Relaxed structures from a DFT study of Ni on Ag's site at the 1/2⟨110⟩ edge dislocation in Ag (Fm-3m)

They can include metastable forms and reference structures, such as a clean host or a free molecule. Learned potentials proposed many of the starting structures, and made any amorphous part.

The defect in the dipole's cell (Ag743Ni), relaxed in PBEsol with the first 502 atoms held:
744
Lattice="44.7243 0 0 0.0742 28.0606 2.4825 0 0 9.93" pbc="T T T"
Ag 17.828 1.309 0.727
Ag 14.84 1.382 0.706
Ag 21.371 8.113 0.733
Ag 26.768 0.944 0.816
Ag 29.738 0.881 0.825
Ag 32.713 0.858 0.827
Ag 35.686 0.871 0.828
Ag 38.652 0.923 0.821
Ag 41.619 1.02 0.801
Ag 23.794 1.052 0.793
Ag 20.813 1.187 0.76
Ag 2.205 8.219 0.763
Ag 18.615 8.267 0.823
Ag 4.942 8.344 0.886
Ag 15.89 8.344 0.969
Ag 7.666 8.354 1.034
Ag 10.408 8.318 1.119
Ag 13.159 8.323 1.093
Ag 7.291 3.689 1.427
Ag 10.323 3.689 1.405
Ag 13.361 3.683 1.412
Ag 16.388 3.652 1.448
Ag 22.384 3.413 1.539
Ag 1.283 3.509 1.516
Ag 19.396 3.549 1.497
Ag 4.277 3.631 1.471
Ag 28.517 10.221 1.529
Ag 31.339 10.193 1.513
Ag 34.165 10.188 1.512
Ag 36.99 10.206 1.524
Ag 39.812 10.262 1.542
Ag 28.304 3.215 1.581
Ag 31.247 3.175 1.585
Ag 34.188 3.17 1.587
Ag 37.128 3.201 1.586
Ag 25.353 3.294 1.567
Ag 40.073 3.27 1.574
Ag 43.03 3.377 1.551
Ag 25.702 10.288 1.553
Ag 22.903 10.407 1.585
Ag 42.62 10.367 1.566
Ag 20.121 10.562 1.635
Ag 39.712 17.345 1.584
Ag 25.831 17.373 1.585
Ag 17.342 10.686 1.708
Ag 23.053 17.515 1.652
Ag 20.268 17.665 1.696
Ag 17.464 17.769 1.726
Ag 14.562 10.723 1.789
Ag 8.808 5.973 2.09
Ag 11.844 5.965 2.076
Ag 14.892 5.957 2.115
Ag 32.773 19.72 2.148
Ag 17.975 5.896 2.209
Ag 5.738 5.956 2.161
Ag 30.025 19.703 2.204
Ag 35.52 19.691 2.205
Ag 41.464 5.625 2.344
Ag 23.972 5.651 2.331
Ag 44.409 5.737 2.311
Ag 21.005 5.773 2.288
Ag 2.676 5.865 2.253
Ag 32.761 12.556 2.338
Ag 27.299 19.698 2.344
Ag 38.246 19.675 2.345
Ag 29.819 5.511 2.363
Ag 32.726 5.492 2.366
Ag 35.631 5.503 2.367
Ag 38.542 5.545 2.361
Ag 26.904 5.562 2.354
Ag 27.154 12.611 2.386
Ag 29.958 12.569 2.353
Ag 35.565 12.558 2.35
Ag 38.371 12.588 2.378
Ag 24.356 12.707 2.422
Ag 41.173 12.672 2.41
Ag 21.567 12.853 2.458
Ag 18.78 12.996 2.5
Ag 24.57 19.807 2.48
Ag 40.269 26.726 2.541
Ag 25.29 26.754 2.535
Ag 22.306 26.885 2.501
Ag 19.326 27.015 2.471
Ag 16.354 27.112 2.452
Ag 15.985 13.076 2.55
Ag 21.801 19.961 2.551
Ag 18.983 20.08 2.573
Ag 31.277 26.631 2.572
Ag 34.289 26.625 2.573
Ag 37.287 26.649 2.564
Ag 28.276 26.666 2.561
Ag 19.32 1.252 3.226
Ag 13.339 1.399 3.183
Ag 16.335 1.353 3.197
Ag 31.307 7.837 3.17
Ag 34.17 7.833 3.171
Ag 25.595 7.933 3.179
Ag 28.447 7.867 3.174
Ag 37.033 7.854 3.174
Ag 39.893 7.911 3.177
Ag 22.768 8.042 3.195
Ag 42.737 8.008 3.181
Ag 0.821 8.142 3.21
Ag 28.582 14.949 3.192
Ag 31.373 14.935 3.154
Ag 34.161 14.929 3.153
Ag 36.953 14.933 3.188
Ag 25.787 15.014 3.243
Ag 39.749 14.986 3.238
Ag 28.253 0.907 3.305
Ag 31.225 0.865 3.309
Ag 34.2 0.86 3.31
Ag 37.169 0.891 3.308
Ag 25.282 0.993 3.289
Ag 40.134 0.966 3.295
Ag 22.304 1.118 3.26
Ag 43.105 1.082 3.269
Ag 19.987 8.192 3.252
Ag 3.578 8.291 3.299
Ag 22.998 15.146 3.287
Ag 20.211 15.298 3.324
Ag 17.251 8.322 3.375
Ag 6.304 8.363 3.445
Ag 17.415 15.407 3.36
Ag 20.63 22.358 3.43
Ag 17.692 22.455 3.404
Ag 14.527 8.338 3.522
Ag 23.609 22.231 3.481
Ag 9.034 8.334 3.572
Ag 11.785 8.315 3.603
Ag 26.657 22.117 3.568
Ag 38.895 22.092 3.571
Ag 29.737 22.073 3.653
Ag 32.779 22.068 3.678
Ag 35.819 22.06 3.653
Ag 5.781 3.67 3.93
Ag 8.806 3.692 3.894
Ag 11.843 3.686 3.887
Ag 14.876 3.675 3.91
Ag 32.771 17.316 3.92
Ag 35.542 17.3 3.949
Ag 23.871 3.349 4.037
Ag 41.549 3.32 4.047
Ag 44.516 3.442 4.017
Ag 20.892 3.481 4.002
Ag 2.778 3.575 3.977
Ag 17.894 3.609 3.955
Ag 27.108 10.249 4.022
Ag 29.928 10.204 4.002
Ag 32.752 10.188 3.993
Ag 35.578 10.193 3.999
Ag 38.402 10.228 4.015
Ag 24.3 10.341 4.05
Ag 41.218 10.309 4.035
Ag 27.222 17.332 4.026
Ag 30.001 17.311 3.951
Ag 38.321 17.31 4.025
Ag 26.83 3.249 4.058
Ag 29.776 3.19 4.066
Ag 32.718 3.168 4.068
Ag 35.658 3.181 4.069
Ag 38.599 3.23 4.064
Ag 44.016 10.436 4.065
Ag 21.511 10.482 4.09
Ag 24.442 17.438 4.104
Ag 18.733 10.634 4.151
Ag 15.952 10.715 4.233
Ag 21.663 17.594 4.159
Ag 18.868 17.723 4.195
Ag 22.225 24.591 4.223
Ag 19.252 24.716 4.192
Ag 13.175 10.72 4.3
Ag 31.262 24.349 4.346
Ag 34.299 24.343 4.347
Ag 28.23 24.369 4.316
Ag 37.328 24.352 4.319
Ag 25.218 24.456 4.268
Ag 16.433 5.937 4.64
Ag 7.278 5.972 4.6
Ag 10.327 5.968 4.559
Ag 13.363 5.963 4.571
Ag 31.397 19.716 4.645
Ag 34.149 19.71 4.645
Ag 19.499 5.839 4.736
Ag 4.199 5.92 4.693
Ag 28.363 5.532 4.842
Ag 31.273 5.498 4.847
Ag 34.178 5.494 4.849
Ag 37.086 5.52 4.848
Ag 25.441 5.602 4.827
Ag 40.001 5.581 4.837
Ag 22.495 5.708 4.795
Ag 42.932 5.678 4.812
Ag 1.173 5.801 4.769
Ag 31.359 12.56 4.825
Ag 34.163 12.555 4.823
Ag 36.968 12.568 4.845
Ag 28.661 19.69 4.751
Ag 36.885 19.673 4.752
Ag 28.556 12.584 4.85
Ag 39.773 12.623 4.877
Ag 25.754 12.651 4.886
Ag 22.96 12.776 4.922
Ag 25.937 19.738 4.901
Ag 17.839 27.069 4.942
Ag 20.174 12.93 4.96
Ag 17.383 13.045 5.007
Ag 23.192 19.886 5.006
Ag 20.397 20.026 5.048
Ag 26.782 26.703 5.033
Ag 38.779 26.68 5.037
Ag 23.798 26.817 5.001
Ag 20.815 26.952 4.968
Ag 29.774 26.643 5.051
Ag 32.783 26.625 5.056
Ag 35.791 26.632 5.053
Ag 32.767 14.932 5.63
Ag 35.556 14.927 5.65
Ag 20.813 1.187 5.725
Ag 17.828 1.309 5.692
Ag 14.84 1.382 5.671
Ag 29.877 7.848 5.654
Ag 32.739 7.832 5.652
Ag 35.602 7.84 5.655
Ag 27.019 7.895 5.659
Ag 38.464 7.878 5.658
Ag 24.177 7.982 5.667
Ag 41.318 7.954 5.66
Ag 21.371 8.113 5.698
Ag 44.147 8.07 5.673
Ag 2.206 8.219 5.728
Ag 29.979 14.938 5.652
Ag 38.352 14.95 5.695
Ag 27.184 14.973 5.7
Ag 24.391 15.073 5.749
Ag 26.768 0.944 5.781
Ag 29.738 0.881 5.79
Ag 32.713 0.858 5.792
Ag 35.686 0.87 5.793
Ag 38.651 0.923 5.786
Ag 41.619 1.02 5.766
Ag 23.794 1.052 5.758
Ag 18.615 8.267 5.788
Ag 21.605 15.224 5.789
Ag 18.814 15.36 5.824
Ag 4.942 8.344 5.851
Ag 15.89 8.344 5.934
Ag 22.113 22.297 5.934
Ag 19.157 22.411 5.897
Ag 7.666 8.354 5.999
Ag 25.123 22.168 6.002
Ag 10.408 8.318 6.084
Ag 13.159 8.323 6.058
Ag 28.201 22.086 6.099
Ag 37.353 22.067 6.1
Ag 31.261 22.07 6.155
Ag 34.295 22.064 6.155
Ag 4.277 3.631 6.436
Ag 7.291 3.689 6.392
Ag 10.324 3.689 6.37
Ag 13.361 3.683 6.378
Ag 16.388 3.652 6.413
Ag 31.386 17.315 6.411
Ag 34.156 17.31 6.41
Ag 28.304 3.215 6.546
Ag 25.353 3.294 6.532
Ag 40.073 3.27 6.54
Ag 22.384 3.413 6.504
Ag 43.03 3.377 6.516
Ag 1.283 3.509 6.481
Ag 19.396 3.549 6.462
Ag 28.517 10.221 6.494
Ag 31.34 10.193 6.478
Ag 34.165 10.188 6.477
Ag 36.99 10.206 6.489
Ag 25.702 10.289 6.518
Ag 39.812 10.262 6.507
Ag 42.62 10.367 6.531
Ag 28.612 17.314 6.467
Ag 36.931 17.296 6.466
Ag 39.712 17.345 6.549
Ag 25.831 17.373 6.55
Ag 31.247 3.175 6.55
Ag 34.188 3.17 6.552
Ag 37.128 3.201 6.55
Ag 22.903 10.407 6.55
Ag 20.121 10.562 6.6
Ag 23.053 17.515 6.617
Ag 17.343 10.687 6.673
Ag 20.268 17.665 6.661
Ag 17.464 17.769 6.691
Ag 23.719 24.522 6.727
Ag 20.736 24.657 6.689
Ag 17.773 24.765 6.664
Ag 14.563 10.723 6.754
Ag 32.781 24.347 6.833
Ag 35.816 24.342 6.819
Ag 26.722 24.403 6.775
Ag 29.744 24.354 6.817
Ag 38.835 24.379 6.779
Ag 11.843 5.965 7.041
Ag 5.738 5.956 7.126
Ag 8.807 5.973 7.055
Ag 14.893 5.957 7.08
Ag 32.773 19.72 7.113
Ag 2.676 5.865 7.218
Ag 17.974 5.896 7.174
Ag 30.026 19.703 7.169
Ag 35.52 19.691 7.17
Ag 29.819 5.511 7.328
Ag 32.726 5.492 7.331
Ag 35.631 5.503 7.332
Ag 38.542 5.546 7.326
Ag 26.904 5.562 7.319
Ag 41.464 5.625 7.309
Ag 23.972 5.651 7.296
Ag 44.409 5.737 7.276
Ag 21.005 5.773 7.252
Ag 29.958 12.569 7.318
Ag 32.761 12.556 7.303
Ag 35.565 12.558 7.314
Ag 38.371 12.589 7.343
Ag 27.299 19.698 7.309
Ag 38.246 19.675 7.31
Ag 27.154 12.611 7.351
Ag 24.356 12.707 7.386
Ag 41.173 12.673 7.375
Ag 21.567 12.853 7.423
Ag 24.57 19.807 7.445
Ag 19.326 27.015 7.436
Ag 16.354 27.112 7.416
Ag 18.78 12.996 7.465
Ag 15.985 13.076 7.515
Ag 21.801 19.961 7.516
Ag 18.983 20.08 7.538
Ag 31.277 26.631 7.537
Ag 34.289 26.625 7.538
Ag 37.287 26.649 7.529
Ag 28.276 26.666 7.526
Ag 40.269 26.726 7.506
Ag 25.29 26.754 7.5
Ag 22.306 26.885 7.466
Ag 13.339 1.398 8.148
Ag 31.307 7.837 8.135
Ag 34.17 7.833 8.136
Ag 25.595 7.933 8.144
Ag 28.447 7.867 8.139
Ag 37.033 7.854 8.139
Ag 39.893 7.911 8.141
Ag 42.737 8.008 8.146
Ag 31.374 14.934 8.119
Ag 34.161 14.929 8.118
Ag 22.304 1.118 8.225
Ag 43.105 1.082 8.234
Ag 19.32 1.252 8.191
Ag 16.335 1.353 8.162
Ag 22.768 8.043 8.16
Ag 0.821 8.142 8.175
Ag 19.987 8.192 8.217
Ag 28.582 14.949 8.157
Ag 36.954 14.932 8.153
Ag 25.787 15.014 8.208
Ag 39.749 14.986 8.203
Ag 28.253 0.907 8.27
Ag 31.225 0.865 8.274
Ag 34.2 0.86 8.275
Ag 37.169 0.891 8.273
Ag 25.282 0.993 8.254
Ag 40.134 0.966 8.26
Ag 3.578 8.291 8.264
Ag 17.251 8.322 8.34
Ag 22.998 15.146 8.252
Ag 20.211 15.298 8.289
Ag 17.414 15.407 8.325
Ag 6.304 8.363 8.41
Ag 23.609 22.231 8.445
Ag 20.63 22.358 8.395
Ag 17.692 22.455 8.369
Ag 9.034 8.333 8.537
Ag 14.527 8.338 8.487
Ag 26.657 22.117 8.533
Ag 38.895 22.092 8.536
Ag 11.785 8.315 8.568
Ag 29.736 22.073 8.618
Ag 32.778 22.068 8.644
Ag 35.819 22.06 8.618
Ag 2.778 3.575 8.942
Ag 17.894 3.609 8.92
Ag 5.782 3.67 8.895
Ag 8.805 3.692 8.86
Ag 11.843 3.686 8.852
Ag 14.877 3.675 8.874
Ag 30 17.311 8.915
Ag 32.771 17.316 8.884
Ag 35.542 17.3 8.913
Ag 26.83 3.249 9.023
Ag 29.776 3.19 9.031
Ag 32.718 3.168 9.033
Ag 35.658 3.181 9.034
Ag 38.599 3.23 9.029
Ag 23.871 3.349 9.002
Ag 41.55 3.319 9.012
Ag 44.516 3.442 8.982
Ag 20.893 3.481 8.967
Ag 27.108 10.249 8.987
Ag 29.928 10.204 8.967
Ag 32.752 10.188 8.958
Ag 35.578 10.193 8.964
Ag 38.402 10.228 8.98
Ag 24.3 10.341 9.015
Ag 41.218 10.309 9
Ag 44.016 10.436 9.03
Ag 27.222 17.332 8.99
Ag 38.321 17.309 8.989
Ag 21.51 10.483 9.055
Ag 18.732 10.634 9.116
Ag 24.442 17.438 9.068
Ag 21.663 17.594 9.123
Ag 15.952 10.715 9.198
Ag 18.868 17.723 9.159
Ag 25.218 24.456 9.233
Ag 22.225 24.591 9.188
Ag 19.252 24.716 9.157
Ag 13.175 10.721 9.265
Ag 31.262 24.349 9.311
Ag 34.3 24.343 9.312
Ag 28.231 24.369 9.281
Ag 37.328 24.352 9.284
Ag 10.328 5.968 9.524
Ag 13.363 5.963 9.535
Ag 16.434 5.937 9.606
Ag 7.278 5.973 9.566
Ag 31.397 19.716 9.609
Ag 34.149 19.71 9.609
Ag 1.173 5.801 9.734
Ag 19.5 5.839 9.701
Ag 4.199 5.92 9.658
Ag 28.661 19.69 9.715
Ag 36.885 19.673 9.716
Ag 28.363 5.532 9.807
Ag 31.273 5.498 9.812
Ag 34.178 5.494 9.814
Ag 37.086 5.52 9.813
Ag 25.441 5.602 9.792
Ag 40.001 5.581 9.802
Ag 22.495 5.708 9.76
Ag 42.932 5.678 9.777
Ag 28.556 12.584 9.816
Ag 31.36 12.56 9.79
Ag 34.163 12.555 9.788
Ag 36.968 12.568 9.81
Ag 39.773 12.623 9.842
Ag 25.754 12.651 9.851
Ag 22.961 12.776 9.887
Ag 20.174 12.93 9.925
Ag 25.937 19.739 9.865
Ag 20.815 26.952 9.932
Ag 17.839 27.069 9.906
Ag 17.383 13.045 9.972
Ag 23.192 19.886 9.97
Ag 20.397 20.026 10.012
Ag 29.774 26.643 10.015
Ag 32.783 26.625 10.02
Ag 35.791 26.632 10.017
Ag 26.782 26.703 9.997
Ag 38.779 26.68 10.001
Ag 23.798 26.817 9.965
Ag 29.877 7.848 10.619
Ag 32.739 7.832 10.617
Ag 35.602 7.84 10.62
Ag 27.019 7.895 10.624
Ag 38.464 7.878 10.623
Ag 24.177 7.982 10.632
Ag 41.318 7.954 10.625
Ag 44.147 8.07 10.638
Ag 29.979 14.938 10.616
Ag 32.767 14.932 10.595
Ag 35.557 14.928 10.613
Ag 38.352 14.95 10.66
Ag 27.184 14.973 10.664
Ag 24.391 15.073 10.713
Ag 21.605 15.224 10.753
Ag 18.814 15.36 10.788
Ag 22.113 22.297 10.898
Ag 19.158 22.411 10.861
Ag 25.123 22.168 10.966
Ag 28.2 22.085 11.064
Ag 31.261 22.07 11.119
Ag 34.295 22.064 11.119
Ag 37.354 22.067 11.065
Ag 28.612 17.314 11.432
Ag 31.387 17.315 11.375
Ag 34.156 17.31 11.374
Ag 36.93 17.296 11.43
Ag 17.773 24.765 11.628
Ag 26.722 24.403 11.739
Ag 38.835 24.379 11.743
Ag 23.719 24.522 11.691
Ag 20.736 24.657 11.653
Ag 32.781 24.346 11.797
Ag 35.816 24.342 11.783
Ag 29.744 24.354 11.781
Ag 2.852 1.275 0.741
Ag 5.832 1.367 0.716
Ag 8.822 1.403 0.702
Ag 11.832 1.404 0.698
Ag 44.597 1.146 0.771
Ag 0.684 10.513 1.604
Ag 3.463 10.662 1.665
Ag 6.243 10.738 1.745
Ag 42.493 17.479 1.653
Ag 0.553 17.631 1.697
Ag 3.352 17.747 1.722
Ag 14.643 17.824 1.749
Ag 6.169 17.867 1.705
Ag 9.019 10.733 1.814
Ag 11.79 10.718 1.831
Ag 8.996 17.842 1.756
Ag 11.818 17.845 1.761
Ag 43.965 12.809 2.443
Ag 7.436 27.145 2.449
Ag 10.402 27.168 2.443
Ag 13.381 27.16 2.445
Ag 2.026 12.96 2.479
Ag 4.819 13.074 2.521
Ag 40.981 19.774 2.481
Ag 4.718 20.141 2.532
Ag 7.52 20.187 2.538
Ag 43.252 26.847 2.508
Ag 1.509 26.975 2.478
Ag 4.475 27.081 2.46
Ag 7.613 13.113 2.571
Ag 10.404 13.104 2.602
Ag 13.192 13.099 2.594
Ag 43.756 19.925 2.553
Ag 1.858 20.049 2.571
Ag 10.394 20.199 2.581
Ag 13.265 20.192 2.582
Ag 16.131 20.155 2.579
Ag 1.361 1.215 3.239
Ag 4.341 1.329 3.21
Ag 7.324 1.393 3.19
Ag 10.327 1.409 3.182
Ag 42.541 15.107 3.282
Ag 0.603 15.26 3.318
Ag 3.395 15.387 3.346
Ag 6.198 15.474 3.366
Ag 9.003 15.48 3.405
Ag 11.807 15.477 3.415
Ag 14.611 15.46 3.395
Ag 0.207 22.321 3.432
Ag 3.149 22.423 3.404
Ag 6.051 22.5 3.406
Ag 8.945 22.527 3.386
Ag 11.856 22.536 3.386
Ag 14.769 22.513 3.39
Ag 41.947 22.196 3.483
Ag 2.074 10.591 4.114
Ag 41.103 17.405 4.104
Ag 4.853 10.711 4.186
Ag 43.884 17.557 4.162
Ag 1.953 17.696 4.195
Ag 4.763 17.797 4.199
Ag 7.58 17.842 4.217
Ag 10.404 17.848 4.244
Ag 13.23 17.838 4.24
Ag 16.054 17.802 4.221
Ag 43.333 24.553 4.228
Ag 1.582 24.68 4.196
Ag 4.531 24.779 4.187
Ag 7.471 24.839 4.178
Ag 16.296 24.803 4.173
Ag 10.406 24.861 4.166
Ag 13.348 24.85 4.167
Ag 7.632 10.74 4.267
Ag 10.405 10.722 4.313
Ag 40.34 24.426 4.272
Ag 42.571 12.736 4.909
Ag 0.634 12.887 4.943
Ag 39.612 19.711 4.901
Ag 5.955 27.123 4.939
Ag 14.867 27.141 4.929
Ag 8.921 27.167 4.93
Ag 11.893 27.171 4.926
Ag 3.422 13.025 4.982
Ag 6.216 13.101 5.027
Ag 42.361 19.851 5.008
Ag 41.761 26.782 5.007
Ag 44.742 26.914 4.975
Ag 2.99 27.038 4.952
Ag 9.009 13.11 5.074
Ag 11.797 13.103 5.087
Ag 14.587 13.093 5.058
Ag 0.436 19.993 5.05
Ag 3.279 20.101 5.057
Ag 17.559 20.123 5.059
Ag 6.118 20.168 5.061
Ag 8.962 20.198 5.065
Ag 11.832 20.2 5.066
Ag 14.699 20.178 5.064
Ag 44.595 1.149 5.737
Ag 2.852 1.275 5.707
Ag 5.831 1.367 5.681
Ag 8.822 1.404 5.667
Ag 11.834 1.407 5.664
Ag 41.147 15.039 5.744
Ag 43.935 15.185 5.784
Ag 2 15.331 5.818
Ag 4.797 15.435 5.84
Ag 16.012 15.44 5.861
Ag 7.6 15.478 5.871
Ag 10.403 15.483 5.898
Ag 13.207 15.473 5.891
Ag 43.443 22.261 5.937
Ag 1.675 22.379 5.899
Ag 4.598 22.463 5.896
Ag 7.503 22.516 5.888
Ag 10.407 22.54 5.868
Ag 13.314 22.53 5.87
Ag 16.229 22.488 5.878
Ag 40.431 22.137 6.005
Ag 0.685 10.514 6.569
Ag 3.463 10.662 6.63
Ag 42.494 17.48 6.619
Ag 6.243 10.738 6.711
Ag 0.558 17.633 6.664
Ag 3.363 17.757 6.688
Ag 6.171 17.819 6.694
Ag 11.814 17.847 6.727
Ag 14.642 17.825 6.715
Ag 8.985 17.852 6.722
Ag 41.837 24.487 6.732
Ag 0.095 24.621 6.694
Ag 3.055 24.737 6.673
Ag 6.002 24.804 6.669
Ag 14.823 24.833 6.652
Ag 8.942 24.857 6.655
Ag 11.88 24.862 6.65
Ag 9.019 10.733 6.78
Ag 11.79 10.72 6.797
Ag 43.966 12.81 7.408
Ag 2.028 12.964 7.446
Ag 40.981 19.774 7.446
Ag 1.503 26.98 7.446
Ag 4.474 27.083 7.425
Ag 7.436 27.147 7.415
Ag 10.408 27.175 7.412
Ag 13.382 27.162 7.41
Ag 4.819 13.076 7.488
Ag 7.612 13.115 7.537
Ag 43.755 19.926 7.519
Ag 1.856 20.054 7.541
Ag 13.265 20.193 7.549
Ag 16.13 20.155 7.544
Ag 43.251 26.848 7.473
Ag 10.402 13.11 7.569
Ag 13.191 13.1 7.559
Ag 4.714 20.139 7.583
Ag 7.519 20.187 7.589
Ag 10.394 20.204 7.552
Ag 10.325 1.407 8.146
Ag 1.363 1.213 8.204
Ag 4.342 1.327 8.175
Ag 7.324 1.391 8.155
Ag 42.542 15.108 8.247
Ag 0.606 15.263 8.284
Ag 3.403 15.402 8.315
Ag 6.198 15.476 8.343
Ag 8.996 15.495 8.373
Ag 11.804 15.48 8.38
Ag 14.609 15.461 8.36
Ag 41.947 22.196 8.449
Ag 0.201 22.324 8.4
Ag 3.133 22.431 8.373
Ag 6.053 22.455 8.393
Ag 8.961 22.537 8.354
Ag 11.861 22.539 8.353
Ag 14.77 22.513 8.356
Ag 2.074 10.592 9.079
Ag 41.105 17.405 9.069
Ag 43.888 17.559 9.126
Ag 4.534 24.768 9.147
Ag 7.468 24.826 9.139
Ag 16.297 24.804 9.139
Ag 10.41 24.864 9.136
Ag 13.351 24.852 9.134
Ag 4.853 10.713 9.151
Ag 7.632 10.742 9.232
Ag 1.964 17.702 9.161
Ag 4.785 17.838 9.19
Ag 13.226 17.839 9.204
Ag 16.053 17.802 9.186
Ag 7.559 17.881 9.205
Ag 10.395 17.854 9.209
Ag 40.339 24.426 9.237
Ag 43.33 24.555 9.194
Ag 1.578 24.683 9.166
Ag 10.404 10.723 9.278
Ag 42.57 12.736 9.873
Ag 0.634 12.887 9.908
Ag 3.422 13.029 9.947
Ag 39.613 19.71 9.866
Ag 44.741 26.915 9.942
Ag 2.993 27.033 9.916
Ag 5.955 27.118 9.901
Ag 14.869 27.142 9.894
Ag 8.918 27.161 9.894
Ag 11.895 27.172 9.893
Ag 6.216 13.106 9.995
Ag 9.008 13.115 10.039
Ag 14.588 13.092 10.022
Ag 42.364 19.851 9.973
Ag 0.448 19.993 10.015
Ag 3.32 20.101 10.023
Ag 17.558 20.123 10.024
Ni 6.115 20.164 10.022
Ag 8.92 20.197 10.03
Ag 11.821 20.2 10.031
Ag 14.696 20.178 10.029
Ag 41.76 26.783 9.972
Ag 11.797 13.102 10.051
Ag 41.147 15.039 10.708
Ag 43.933 15.183 10.748
Ag 1.998 15.33 10.78
Ag 4.798 15.446 10.806
Ag 16.013 15.44 10.825
Ag 7.599 15.49 10.837
Ag 4.629 22.428 10.832
Ag 7.472 22.471 10.824
Ag 10.396 22.533 10.834
Ag 13.311 22.528 10.836
Ag 16.228 22.488 10.843
Ag 10.405 15.48 10.86
Ag 13.209 15.471 10.855
Ag 43.446 22.261 10.903
Ag 1.685 22.375 10.864
Ag 40.431 22.137 10.97
Ag 3.069 24.722 11.632
Ag 6.003 24.801 11.623
Ag 8.928 24.839 11.614
Ag 14.822 24.832 11.617
Ag 11.876 24.858 11.615
Ag 41.838 24.487 11.697
Ag 0.099 24.618 11.659
